When AgCd2GaSe4 (phase not stated) is measured, the band gap is 1.74 eV (77 K, approximate value). AgCd2GaSe4 (silver cadmium gallium selenide) (Cm) was studied in HSE06+D3, where its calculated band gap equals 0.71 eV.
In experiments on Al2O3 (R-3c), the band gap is 8.8 eV (α, direct). Within DFT (r2SCAN), alpha-aluminium oxide is found to have a calculated band gap of 7.14 eV.